First-principles data

Formula & Symmetry & Method & Result \\
\hline
MgCoF$_4$ & #109 & r2SCAN+U & nearest neighbours (Mg–F) 1.99 Å; nearest neighbours (Co–F) 2.01 Å \\
Sr$_2$AlGeAs & #11 & r2SCAN+rVV10 and r2SCAN & strongest infrared line 276 cm-1; strongest infrared line's intensity 785 km/mol; total infrared intensity 1854 km/mol; highest polar longitudinal frequency 411 cm-1 \\